Relaxed structures from a DFT study of interstitial Na at the Si core of the basal 90° Shockley partial in SiC (P63mc)

They can include metastable forms and reference structures, such as a clean host or a free molecule. Learned potentials proposed many of the starting structures, and made any amorphous part.

The defect in the dipole's cell (C448NaSi448, charge +1), relaxed in r2SCAN:
897
Lattice="19.5304 -20.1947 -1.4829 17.7455 20.1947 1.5496 0 0 12.3107" pbc="T T T"
C 7.012 -2.981 -0.082
Si 5.335 -2.254 -0.098
C 19.121 -17.966 -0.014
Si 20.919 -17.343 -0.022
C 15.7 -15.419 -0.001
C 20.995 -15.449 -0.002
Si 17.475 -14.796 0.002
Si 22.787 -14.827 0.002
C 17.505 -12.904 0.019
C 22.82 -12.922 0.025
Si 15.742 -12.271 0.021
Si 21.048 -12.286 0.025
Si 26.393 -12.319 0.046
C 10.429 -10.418 0.024
C 15.737 -10.393 0.036
C 21.053 -10.391 0.041
Si 13.964 -9.775 0.036
Si 19.272 -9.759 0.042
Si 24.62 -9.754 0.047
C 8.647 -7.955 0.005
Si 10.418 -7.358 0.038
C 31.822 -5.327 0.045
Si 6.935 -4.854 -0.031
Si 28.182 -4.6 0.037
C 33.764 -2.813 0.018
C 28.195 -2.613 0.002
Si 32.013 -2.153 0.025
C 26.4 -10.4 0.05
C 13.938 -7.898 0.052
C 19.245 -7.863 0.058
C 24.612 -7.835 0.058
C 29.976 -7.834 0.055
Si 15.692 -7.256 0.06
Si 21.015 -7.234 0.061
Si 26.397 -7.191 0.06
C 10.41 -5.509 0.062
C 15.638 -5.373 0.082
C 20.957 -5.342 0.078
C 26.38 -5.264 0.069
Si 12.135 -4.818 0.083
Si 17.383 -4.726 0.083
Si 22.722 -4.701 0.082
C 12.081 -2.934 0.13
C 17.267 -2.834 0.103
C 22.597 -2.804 0.104
Si 15.472 -2.217 0.117
Si 20.771 -2.189 0.102
Si 26.216 -2.081 0.105
C 15.248 -0.332 0.144
C 20.567 -0.304 0.11
Si 18.758 0.325 0.11
Si 10.318 -2.408 0.156
Si 13.422 0.28 0.194
Si 24.022 0.371 0.17
C 25.822 -0.221 0.281
C 9.896 -0.574 0.453
C 8.311 -0.56 1.104
C 29.629 -0.196 1.315
Si 7.89 -2.393 1.444
C 2.942 -0.318 1.429
Si 4.769 0.292 1.375
C 4.949 2.183 1.437
Si 6.787 2.766 1.442
Si 18.259 -17.327 1.523
C 23.667 -15.472 1.536
C 18.338 -15.437 1.538
Si 14.842 -14.772 1.54
Si 20.121 -14.81 1.54
Si 7.766 -7.352 1.538
C 7.779 -5.497 1.522
C 4.44 -2.877 1.454
Si 2.718 -2.213 1.461
Si 29.217 -2.055 1.514
C 34.902 -0.287 1.542
Si 36.705 0.337 1.532
Si 31.427 0.391 1.476
C 31.601 2.279 1.52
Si 33.378 2.89 1.533
Si 28.178 3.012 1.522
C 6.828 4.675 1.496
C 28.189 4.859 1.539
Si 29.958 5.453 1.548
Si 10.433 10.431 1.545
C 15.799 12.314 1.535
C 21.099 12.284 1.536
Si 17.585 12.933 1.532
Si 22.871 12.886 1.536
Si 12.246 12.965 1.537
C 17.645 14.826 1.514
C 22.908 14.762 1.514
Si 14.112 15.482 1.517
Si 19.438 15.452 1.507
C 19.561 17.349 1.479
Si 17.822 17.998 1.486
C 14.861 -12.891 1.556
C 20.156 -12.912 1.559
C 25.493 -12.947 1.577
Si 13.096 -12.269 1.556
Si 18.389 -12.279 1.561
Si 23.718 -12.298 1.568
C 13.089 -10.405 1.57
C 18.389 -10.391 1.576
C 23.726 -10.392 1.581
Si 11.313 -9.807 1.566
Si 16.614 -9.761 1.578
Si 21.942 -9.756 1.582
Si 27.293 -9.755 1.592
C 11.3 -7.947 1.577
C 16.584 -7.873 1.595
C 21.924 -7.852 1.596
C 27.296 -7.825 1.596
Si 13.05 -7.296 1.592
Si 18.346 -7.241 1.599
Si 23.701 -7.216 1.599
Si 29.081 -7.182 1.589
C 13.014 -5.424 1.618
C 18.285 -5.355 1.618
C 23.657 -5.314 1.612
C 29.093 -5.242 1.577
Si 9.541 -4.918 1.602
Si 14.746 -4.75 1.625
Si 20.04 -4.716 1.619
Si 25.436 -4.656 1.614
Si 30.928 -4.665 1.575
C 19.917 -2.823 1.636
C 25.341 -2.753 1.633
C 31.007 -2.76 1.552
Si 18.11 -2.2 1.642
Si 23.464 -2.163 1.64
Si 34.686 -2.181 1.555
C 10.512 2.085 1.648
C 15.935 2.204 1.642
C 21.243 2.23 1.627
C 26.436 2.388 1.617
Si 12.304 2.77 1.645
Si 17.697 2.84 1.628
Si 22.978 2.88 1.624
C 12.24 4.674 1.602
C 17.615 4.728 1.602
C 22.922 4.761 1.596
Si 8.633 5.286 1.561
Si 14.022 5.333 1.599
Si 19.379 5.367 1.596
Si 24.662 5.44 1.585
C 8.641 7.218 1.555
C 13.995 7.242 1.577
C 19.341 7.259 1.577
C 24.644 7.304 1.572
C 29.959 7.32 1.564
Si 12.208 7.864 1.569
Si 17.56 7.882 1.575
Si 22.869 7.896 1.573
Si 28.184 7.92 1.563
C 12.21 9.779 1.551
C 17.551 9.774 1.557
C 22.856 9.766 1.56
Si 15.777 10.41 1.552
Si 21.089 10.398 1.555
Si 26.397 10.378 1.564
C 9.557 -3.088 1.666
C 14.645 -2.858 1.655
Si 12.863 -2.259 1.678
C 17.909 -0.315 1.651
C 23.188 -0.285 1.681
Si 16.097 0.311 1.671
Si 21.393 0.338 1.655
C 12.574 -0.376 1.76
Si 10.704 0.185 1.891
Si 26.612 0.543 1.861
Si 7.498 0.206 2.751
Si 28.823 0.536 2.828
C 5.627 -0.361 2.883
Si 6.935 -4.854 3.047
C 7.013 -2.982 2.996
Si 5.337 -2.254 2.979
C 32.221 -0.255 3.047
Si 2.084 0.322 2.977
C 7.692 2.104 2.971
C 2.255 2.214 2.994
C 29.016 2.381 3.046
Si 4.069 2.826 2.984
Si 5.939 5.33 3.036
Si 22.071 15.421 3.045
C 16.905 17.365 3.033
C 19.118 -17.965 3.058
Si 20.917 -17.343 3.053
C 15.698 -15.417 3.078
C 20.996 -15.449 3.073
Si 17.475 -14.794 3.08
Si 22.787 -14.827 3.077
C 17.505 -12.902 3.097
C 22.82 -12.922 3.101
Si 15.742 -12.27 3.097
Si 21.048 -12.285 3.1
Si 26.393 -12.319 3.123
C 10.429 -10.419 3.102
C 15.737 -10.392 3.112
C 21.053 -10.391 3.116
C 26.399 -10.4 3.127
Si 13.963 -9.776 3.112
Si 19.273 -9.757 3.117
Si 24.619 -9.754 3.124
C 8.647 -7.954 3.083
C 13.938 -7.899 3.129
C 19.245 -7.862 3.134
C 24.611 -7.836 3.135
C 29.974 -7.831 3.128
Si 10.418 -7.357 3.115
Si 15.692 -7.256 3.136
Si 21.015 -7.234 3.137
Si 26.395 -7.189 3.135
C 10.41 -5.509 3.139
C 26.375 -5.266 3.142
C 31.809 -5.314 3.119
Si 28.171 -4.588 3.109
C 33.732 -2.803 3.093
C 28.157 -2.607 3.073
Si 31.963 -2.146 3.09
Si 34.035 0.358 3.063
C 34.216 2.246 3.072
Si 9.549 2.692 3.139
Si 30.777 2.946 3.062
Si 25.559 2.982 3.148
C 9.533 4.626 3.118
C 14.937 4.712 3.144
C 20.275 4.739 3.139
C 25.546 4.836 3.12
C 30.819 4.816 3.083
Si 11.324 5.297 3.132
Si 16.71 5.356 3.138
Si 22.029 5.383 3.133
Si 27.306 5.462 3.089
C 11.315 7.221 3.11
C 16.673 7.254 3.116
C 21.997 7.267 3.115
C 27.299 7.321 3.1
Si 9.534 7.862 3.095
Si 14.887 7.875 3.113
Si 20.22 7.885 3.113
Si 25.522 7.91 3.109
C 9.538 9.784 3.083
C 14.885 9.775 3.095
C 20.208 9.768 3.097
C 25.512 9.769 3.104
Si 13.108 10.415 3.09
Si 18.438 10.406 3.093
Si 23.738 10.384 3.097
C 13.129 12.328 3.078
C 18.456 12.302 3.075
C 23.739 12.257 3.08
Si 14.922 12.946 3.074
Si 20.234 12.919 3.072
C 14.978 14.844 3.06
C 20.289 14.808 3.051
Si 16.783 15.467 3.052
C 15.638 -5.373 3.159
C 20.956 -5.342 3.153
Si 12.135 -4.818 3.161
Si 17.383 -4.726 3.161
Si 22.722 -4.701 3.154
C 12.081 -2.933 3.207
C 17.267 -2.834 3.181
C 22.597 -2.807 3.17
Si 10.319 -2.408 3.233
Si 15.472 -2.217 3.195
Si 20.77 -2.188 3.173
Si 26.201 -2.087 3.177
C 15.249 -0.332 3.221
C 20.548 -0.305 3.187
Si 18.75 0.324 3.188
Si 24.003 0.367 3.227
C 13.245 2.172 3.195
C 18.599 2.217 3.17
C 23.859 2.259 3.164
Si 15.017 2.82 3.177
Si 20.349 2.854 3.163
C 25.788 -0.233 3.311
Si 13.423 0.28 3.271
C 9.897 -0.574 3.531
C 8.312 -0.56 4.181
C 29.594 -0.218 4.444
Si 4.769 0.292 4.45
C 4.441 -2.877 4.53
Si 7.891 -2.393 4.521
Si 2.719 -2.213 4.538
C 2.942 -0.318 4.501
C 4.949 2.183 4.513
Si 6.787 2.766 4.519
Si 18.273 -17.321 4.598
C 23.667 -15.471 4.612
C 18.346 -15.43 4.615
Si 14.848 -14.762 4.62
Si 20.127 -14.806 4.615
C 14.862 -12.884 4.634
C 20.16 -12.909 4.635
Si 13.096 -12.266 4.633
Si 18.394 -12.272 4.636
Si 23.717 -12.298 4.645
C 13.089 -10.403 4.647
Si 11.313 -9.806 4.644
Si 7.766 -7.352 4.616
C 7.779 -5.497 4.6
C 29.085 -5.251 4.647
C 30.981 -2.752 4.635
Si 34.655 -2.175 4.633
Si 29.183 -2.078 4.588
C 34.861 -0.28 4.613
Si 36.686 0.34 4.605
Si 31.384 0.402 4.573
C 31.596 2.282 4.599
Si 33.376 2.892 4.611
Si 28.17 3.013 4.6
C 6.828 4.675 4.573
C 28.187 4.859 4.621
Si 8.633 5.285 4.639
Si 29.956 5.454 4.625
C 8.64 7.218 4.633
C 29.958 7.321 4.641
Si 12.207 7.865 4.647
Si 28.183 7.919 4.642
C 12.209 9.78 4.631
C 17.551 9.774 4.635
C 22.858 9.764 4.638
Si 10.432 10.433 4.621
Si 15.777 10.411 4.632
Si 21.09 10.396 4.633
Si 26.398 10.378 4.642
C 15.799 12.315 4.617
C 21.1 12.283 4.614
Si 17.585 12.935 4.612
Si 22.872 12.886 4.614
Si 12.241 12.975 4.613
C 17.643 14.829 4.596
C 22.909 14.762 4.592
Si 14.098 15.49 4.595
Si 19.437 15.453 4.587
C 19.556 17.351 4.559
Si 17.814 17.999 4.568
C 18.014 19.894 4.552
C 25.493 -12.947 4.654
C 18.391 -10.387 4.652
C 23.724 -10.393 4.658
Si 16.615 -9.759 4.654
Si 21.941 -9.758 4.658
Si 27.291 -9.756 4.668
C 11.3 -7.946 4.654
C 16.584 -7.871 4.672
C 21.92 -7.855 4.673
C 27.292 -7.827 4.672
Si 13.051 -7.296 4.669
Si 18.346 -7.241 4.676
Si 23.696 -7.221 4.676
Si 29.078 -7.183 4.661
C 13.015 -5.423 4.695
C 18.286 -5.354 4.695
C 23.647 -5.322 4.688
Si 9.541 -4.918 4.679
Si 14.746 -4.75 4.703
Si 20.041 -4.716 4.696
Si 25.422 -4.669 4.682
Si 30.916 -4.656 4.653
C 9.557 -3.088 4.744
C 14.646 -2.858 4.733
C 19.919 -2.822 4.713
C 25.305 -2.773 4.692
Si 18.111 -2.2 4.72
Si 23.448 -2.165 4.708
C 17.908 -0.315 4.733
C 23.162 -0.287 4.743
Si 21.381 0.337 4.726
C 10.513 2.085 4.726
C 15.935 2.204 4.72
C 21.241 2.229 4.705
C 26.417 2.404 4.679
Si 12.305 2.77 4.722
Si 17.695 2.84 4.707
Si 22.979 2.878 4.7
C 12.24 4.674 4.68
C 17.614 4.728 4.681
C 22.922 4.759 4.675
Si 14.022 5.333 4.677
Si 19.378 5.367 4.675
Si 24.666 5.426 4.666
C 13.995 7.242 4.654
C 19.34 7.259 4.655
C 24.646 7.295 4.652
Si 17.559 7.882 4.653
Si 22.871 7.893 4.652
Si 12.863 -2.259 4.756
C 12.575 -0.376 4.838
Si 16.096 0.311 4.751
Si 26.536 0.551 4.853
Si 10.705 0.186 4.969
Si 7.497 0.206 5.828
Si 28.66 0.548 5.846
C 5.626 -0.361 5.959
Si 2.087 0.324 6.047
C 7.692 2.104 6.048
C 19.128 -17.96 6.135
Si 20.923 -17.34 6.13
Si 6.935 -4.854 6.124
C 7.013 -2.981 6.073
C 28.086 -2.682 6.111
Si 5.337 -2.254 6.056
C 2.255 2.215 6.068
C 34.232 2.261 6.148
C 29.031 2.361 6.124
Si 4.069 2.826 6.06
Si 30.796 2.955 6.142
Si 5.939 5.331 6.113
Si 20.236 12.919 6.149
C 20.291 14.807 6.128
C 14.968 14.854 6.14
Si 22.072 15.421 6.123
Si 16.775 15.472 6.131
C 16.885 17.372 6.112
C 15.734 -15.371 6.157
C 20.999 -15.446 6.152
Si 17.498 -14.77 6.158
Si 22.789 -14.826 6.155
C 17.517 -12.886 6.174
C 22.822 -12.921 6.179
Si 15.748 -12.263 6.174
Si 21.049 -12.285 6.178
Si 26.393 -12.319 6.2
C 10.429 -10.417 6.179
C 15.739 -10.387 6.189
C 21.052 -10.391 6.194
C 26.398 -10.401 6.204
Si 13.964 -9.774 6.19
Si 19.273 -9.757 6.196
Si 24.616 -9.758 6.201
C 8.647 -7.954 6.161
C 13.938 -7.897 6.206
C 19.244 -7.862 6.212
C 24.604 -7.843 6.212
C 29.971 -7.828 6.205
Si 10.418 -7.357 6.193
Si 15.692 -7.256 6.214
Si 21.014 -7.235 6.215
Si 26.386 -7.201 6.212
C 10.41 -5.509 6.217
C 15.638 -5.373 6.237
C 20.955 -5.343 6.232
C 26.357 -5.285 6.215
C 31.793 -5.286 6.206
Si 12.135 -4.818 6.238
Si 17.384 -4.726 6.239
Si 22.72 -4.704 6.232
Si 28.146 -4.621 6.171
C 22.594 -2.807 6.248
C 33.699 -2.781 6.18
Si 26.159 -2.112 6.216
Si 31.915 -2.106 6.182
C 32.167 -0.214 6.165
Si 34.032 0.376 6.152
C 18.6 2.216 6.249
C 23.863 2.255 6.243
Si 9.549 2.692 6.217
Si 20.349 2.853 6.241
Si 25.576 2.956 6.229
C 9.533 4.626 6.196
C 14.936 4.712 6.222
C 20.275 4.738 6.217
C 25.552 4.817 6.209
C 30.82 4.824 6.162
Si 11.324 5.297 6.209
Si 16.709 5.356 6.216
Si 22.029 5.382 6.211
Si 27.308 5.457 6.171
C 11.314 7.221 6.187
C 16.672 7.255 6.194
C 21.997 7.266 6.193
C 27.299 7.317 6.179
Si 9.534 7.862 6.172
Si 14.886 7.876 6.19
Si 20.22 7.884 6.191
Si 25.523 7.909 6.187
C 9.538 9.786 6.16
C 14.882 9.777 6.173
C 20.208 9.767 6.174
C 25.513 9.768 6.182
Si 13.105 10.422 6.169
Si 18.439 10.405 6.17
Si 23.739 10.384 6.174
C 13.123 12.341 6.158
C 18.458 12.301 6.152
C 23.74 12.256 6.157
Si 14.918 12.953 6.153
C 12.081 -2.933 6.285
C 17.269 -2.834 6.259
Si 10.319 -2.408 6.311
Si 15.473 -2.217 6.273
Si 20.769 -2.188 6.253
C 15.249 -0.332 6.3
C 20.555 -0.305 6.271
C 25.724 -0.258 6.315
Si 13.423 0.28 6.35
Si 18.753 0.324 6.27
Si 23.975 0.361 6.282
C 13.245 2.172 6.274
Si 15.017 2.82 6.255
C 9.897 -0.574 6.608
C 8.311 -0.56 7.259
Si 4.768 0.293 7.526
C 4.44 -2.877 7.607
Si 7.891 -2.392 7.599
Si 2.719 -2.213 7.613
C 2.94 -0.317 7.577
C 28.43 -0.211 7.579
C 4.948 2.184 7.59
Si 6.787 2.767 7.596
C 19.557 17.351 7.633
Si 17.816 18 7.639
C 18.02 19.896 7.614
Si 18.288 -17.316 7.683
C 23.668 -15.471 7.691
C 18.354 -15.426 7.695
Si 20.132 -14.804 7.696
Si 14.866 -14.742 7.698
C 14.87 -12.87 7.713
C 20.162 -12.907 7.715
C 25.493 -12.947 7.733
Si 13.098 -12.264 7.712
Si 18.396 -12.271 7.718
Si 23.717 -12.299 7.724
C 13.089 -10.401 7.725
C 18.392 -10.386 7.733
C 23.724 -10.395 7.737
Si 11.313 -9.805 7.721
Si 16.615 -9.758 7.733
Si 21.94 -9.759 7.737
Si 27.29 -9.757 7.747
C 11.3 -7.945 7.732
C 27.289 -7.828 7.75
Si 7.766 -7.351 7.693
Si 13.051 -7.296 7.747
Si 29.075 -7.185 7.739
C 7.779 -5.497 7.678
C 29.07 -5.252 7.726
Si 30.878 -4.615 7.732
C 30.883 -2.631 7.721
Si 34.676 -2.172 7.698
Si 28.938 -2.089 7.665
C 34.909 -0.278 7.669
Si 36.711 0.343 7.67
C 31.697 2.417 7.686
Si 28.196 2.996 7.675
Si 33.446 2.956 7.691
C 6.828 4.675 7.651
C 28.19 4.848 7.698
Si 8.633 5.286 7.716
Si 24.667 5.426 7.74
Si 29.958 5.46 7.703
C 8.64 7.218 7.71
C 13.994 7.242 7.732
C 19.34 7.259 7.733
C 24.646 7.294 7.728
C 29.958 7.324 7.719
Si 12.207 7.865 7.724
Si 17.559 7.882 7.73
Si 22.871 7.892 7.729
Si 28.183 7.921 7.719
C 12.207 9.78 7.707
C 17.551 9.774 7.712
C 22.858 9.763 7.715
Si 10.431 10.434 7.698
Si 15.777 10.411 7.708
Si 21.09 10.396 7.71
Si 26.398 10.379 7.719
C 15.8 12.315 7.69
C 21.101 12.282 7.691
Si 17.586 12.935 7.687
Si 22.872 12.886 7.691
Si 12.234 12.988 7.695
C 17.644 14.828 7.668
C 22.909 14.762 7.669
Si 14.085 15.506 7.675
Si 19.437 15.453 7.662
C 16.584 -7.871 7.751
C 21.918 -7.856 7.752
Si 18.346 -7.241 7.755
Si 23.694 -7.226 7.754
C 13.015 -5.423 7.773
C 18.286 -5.354 7.774
C 23.645 -5.326 7.768
Si 9.541 -4.918 7.757
Si 14.746 -4.75 7.78
Si 20.042 -4.716 7.775
Si 25.42 -4.686 7.761
C 9.557 -3.088 7.822
C 14.646 -2.858 7.81
C 19.921 -2.822 7.793
C 25.298 -2.781 7.768
Si 12.863 -2.259 7.833
Si 18.112 -2.201 7.799
Si 23.438 -2.166 7.789
C 17.91 -0.315 7.813
C 23.191 -0.287 7.834
Si 16.098 0.311 7.83
Si 21.394 0.337 7.812
Si 26.593 0.427 7.785
Si 31.591 0.563 7.775
C 10.512 2.085 7.803
C 15.935 2.204 7.799
C 21.244 2.228 7.783
C 26.48 2.308 7.753
Si 12.304 2.77 7.8
Si 17.696 2.84 7.785
Si 22.98 2.877 7.775
C 12.24 4.673 7.757
C 17.614 4.728 7.759
C 22.923 4.758 7.752
Si 14.022 5.333 7.755
Si 19.378 5.367 7.753
C 12.574 -0.376 7.916
Si 10.704 0.185 8.047
Si 29.574 0.658 8.79
Si 7.497 0.206 8.906
C 5.625 -0.361 9.037
Si 5.336 -2.254 9.134
Si 2.089 0.324 9.126
C 7.691 2.104 9.126
C 2.257 2.216 9.148
Si 4.07 2.827 9.138
C 19.134 -17.962 9.22
Si 20.926 -17.34 9.212
C 15.713 -15.407 9.233
C 21 -15.447 9.232
Si 17.486 -14.788 9.236
Si 22.79 -14.826 9.235
C 8.647 -7.954 9.238
Si 6.935 -4.854 9.202
C 7.013 -2.981 9.151
C 33.741 -2.805 9.235
Si 31.988 -2.112 9.232
C 32.401 -0.245 9.242
Si 34.142 0.366 9.234
C 34.258 2.262 9.23
C 29.082 2.403 9.188
Si 30.838 3.028 9.23
C 30.84 4.87 9.249
Si 5.939 5.331 9.192
Si 27.31 5.458 9.242
Si 9.534 7.862 9.249
C 9.538 9.786 9.237
C 14.883 9.777 9.249
Si 13.106 10.419 9.242
Si 18.439 10.405 9.247
C 13.126 12.335 9.226
C 18.458 12.301 9.228
C 23.74 12.256 9.235
Si 20.236 12.918 9.226
Si 14.92 12.951 9.224
C 20.29 14.807 9.205
C 14.973 14.85 9.206
Si 22.072 15.421 9.2
Si 16.78 15.47 9.203
C 16.897 17.369 9.181
C 17.51 -12.897 9.252
C 22.822 -12.921 9.258
Si 15.747 -12.263 9.256
Si 21.05 -12.285 9.258
Si 26.393 -12.319 9.279
C 10.429 -10.416 9.256
C 15.739 -10.388 9.27
C 21.053 -10.391 9.274
C 26.399 -10.401 9.283
Si 13.964 -9.774 9.268
Si 19.273 -9.757 9.276
Si 24.616 -9.758 9.28
C 13.938 -7.898 9.284
C 19.245 -7.862 9.292
C 24.605 -7.843 9.291
C 29.972 -7.829 9.282
Si 10.418 -7.357 9.271
Si 15.692 -7.256 9.293
Si 21.014 -7.235 9.294
Si 26.386 -7.202 9.292
C 10.41 -5.509 9.295
C 15.638 -5.373 9.315
C 20.956 -5.343 9.311
C 26.359 -5.283 9.304
C 31.806 -5.299 9.252
Si 12.135 -4.818 9.316
Si 17.384 -4.727 9.317
Si 22.721 -4.704 9.314
Si 28.162 -4.647 9.281
C 17.268 -2.834 9.337
C 22.601 -2.807 9.336
C 28.134 -2.742 9.283
Si 20.772 -2.19 9.335
Si 26.087 -2.182 9.331
Si 18.757 0.324 9.349
C 18.602 2.216 9.327
C 23.873 2.258 9.314
Si 9.549 2.692 9.295
Si 15.017 2.82 9.333
Si 20.352 2.853 9.319
Si 25.587 2.942 9.287
C 9.533 4.626 9.273
C 14.936 4.712 9.299
C 20.276 4.737 9.295
C 25.559 4.808 9.267
Si 11.324 5.297 9.287
Si 16.709 5.356 9.293
Si 22.03 5.381 9.287
C 11.314 7.221 9.265
C 16.672 7.255 9.272
C 21.997 7.265 9.27
C 27.3 7.318 9.255
Si 14.886 7.875 9.268
Si 20.22 7.884 9.268
Si 25.524 7.909 9.262
C 20.209 9.767 9.252
C 25.513 9.769 9.259
Si 23.739 10.384 9.252
C 12.081 -2.933 9.363
Si 10.318 -2.408 9.389
Si 15.473 -2.217 9.351
C 15.249 -0.332 9.378
C 20.564 -0.306 9.351
C 25.856 -0.213 9.428
Si 13.423 0.28 9.427
Si 24.039 0.376 9.364
C 13.245 2.172 9.351
C 9.896 -0.574 9.686
Na 27.897 -0.639 9.736
C 8.31 -0.56 10.337
C 29.809 -0.213 10.551
Si 4.768 0.293 10.605
C 4.44 -2.877 10.685
Si 7.89 -2.393 10.677
Si 2.719 -2.213 10.692
C 2.94 -0.317 10.657
C 4.949 2.184 10.669
Si 6.787 2.767 10.675
Si 28.202 3.009 10.747
C 6.828 4.675 10.729
C 17.645 14.827 10.744
C 22.909 14.762 10.747
Si 14.102 15.493 10.741
Si 19.438 15.453 10.739
C 19.56 17.35 10.71
Si 17.82 18 10.715
C 18.024 19.896 10.695
Si 18.273 -17.324 10.76
C 23.668 -15.471 10.77
C 18.344 -15.434 10.773
Si 14.848 -14.766 10.773
Si 20.126 -14.808 10.774
C 14.863 -12.887 10.789
C 20.159 -12.91 10.793
C 25.493 -12.947 10.811
Si 13.097 -12.264 10.791
Si 18.391 -12.277 10.795
Si 23.718 -12.298 10.803
C 13.09 -10.402 10.804
C 18.39 -10.39 10.811
C 23.725 -10.393 10.816
Si 11.313 -9.806 10.799
Si 16.615 -9.759 10.812
Si 21.941 -9.758 10.816
Si 27.292 -9.756 10.825
C 11.3 -7.946 10.81
C 16.584 -7.872 10.829
C 21.921 -7.855 10.831
C 27.295 -7.827 10.829
Si 7.766 -7.352 10.771
Si 13.051 -7.296 10.825
Si 18.346 -7.241 10.833
Si 23.697 -7.223 10.833
Si 29.084 -7.191 10.826
C 7.779 -5.497 10.755
C 23.649 -5.323 10.849
C 29.103 -5.26 10.817
Si 9.54 -4.918 10.835
Si 30.952 -4.693 10.81
C 31.083 -2.798 10.797
Si 29.341 -2.177 10.791
Si 34.689 -2.178 10.778
C 34.942 -0.285 10.778
Si 36.728 0.339 10.766
Si 31.553 0.396 10.751
C 31.634 2.296 10.757
Si 33.408 2.903 10.769
C 12.24 4.674 10.835
C 17.615 4.728 10.836
C 22.926 4.757 10.827
C 28.196 4.858 10.769
Si 8.633 5.286 10.794
Si 14.022 5.333 10.832
Si 19.378 5.367 10.83
Si 24.67 5.422 10.81
Si 29.96 5.47 10.787
C 8.64 7.218 10.788
C 13.994 7.242 10.809
C 19.34 7.259 10.81
C 24.648 7.292 10.801
C 29.958 7.331 10.801
Si 12.207 7.864 10.801
Si 17.559 7.882 10.808
Si 22.872 7.891 10.805
Si 28.183 7.924 10.796
C 12.208 9.78 10.783
C 17.551 9.774 10.789
C 22.859 9.763 10.793
Si 10.431 10.433 10.775
Si 15.777 10.411 10.784
Si 21.09 10.396 10.788
Si 26.397 10.379 10.797
C 15.799 12.315 10.766
C 21.1 12.282 10.769
Si 17.586 12.934 10.764
Si 22.872 12.886 10.769
Si 12.239 12.979 10.756
C 13.014 -5.424 10.851
C 18.286 -5.355 10.852
Si 14.746 -4.751 10.858
Si 20.042 -4.716 10.854
Si 25.424 -4.676 10.857
C 9.557 -3.088 10.899
C 14.645 -2.858 10.888
C 19.92 -2.823 10.872
C 25.302 -2.77 10.897
Si 12.862 -2.259 10.911
Si 18.112 -2.201 10.876
Si 23.449 -2.164 10.884
C 17.91 -0.316 10.888
C 23.231 -0.281 10.909
Si 16.098 0.311 10.906
Si 21.412 0.339 10.886
C 10.512 2.085 10.881
C 15.936 2.204 10.876
C 21.251 2.229 10.859
C 26.437 2.425 10.855
Si 12.304 2.77 10.878
Si 17.697 2.84 10.862
Si 22.988 2.877 10.853
C 12.574 -0.376 10.993
Si 10.704 0.185 11.124
Si 26.546 0.625 11.145
Si 7.496 0.206 11.984
Si 28.892 0.545 12.012
C 5.625 -0.361 12.116
Si 2.092 0.322 12.211
C 7.692 2.104 12.204
C 2.258 2.214 12.229
Si 4.07 2.826 12.218
C 32.305 -0.265 12.298
Si 34.091 0.356 12.308
C 34.235 2.248 12.309
C 29.032 2.386 12.269
Si 30.793 2.953 12.295
C 30.825 4.822 12.316
Si 5.939 5.331 12.27
Si 27.31 5.462 12.32
C 11.314 7.221 12.343
C 16.673 7.255 12.349
C 21.998 7.266 12.347
C 27.3 7.321 12.332
Si 9.534 7.862 12.327
Si 14.886 7.875 12.345
Si 20.221 7.884 12.346
Si 25.523 7.909 12.339
C 9.539 9.786 12.315
C 14.883 9.777 12.326
C 20.208 9.768 12.329
C 25.512 9.768 12.335
Si 13.106 10.419 12.319
Si 18.439 10.405 12.325
Si 23.739 10.384 12.329
C 13.125 12.336 12.302
C 18.457 12.301 12.306
C 23.739 12.257 12.313
Si 14.921 12.947 12.302
Si 20.235 12.919 12.304
C 14.976 14.845 12.284
C 20.29 14.807 12.282
Si 22.072 15.421 12.277
Si 16.784 15.467 12.281
C 16.906 17.364 12.259
C 13.245 2.172 12.428
C 18.603 2.217 12.402
C 23.869 2.261 12.4
Si 9.549 2.692 12.372
Si 15.017 2.82 12.41
Si 20.353 2.853 12.394
Si 25.565 2.992 12.399
C 9.533 4.626 12.351
C 14.936 4.712 12.377
C 20.277 4.738 12.371
C 25.549 4.84 12.36
Si 11.324 5.297 12.364
Si 16.709 5.356 12.371
Si 22.031 5.382 12.364
C 18.032 19.894 13.786
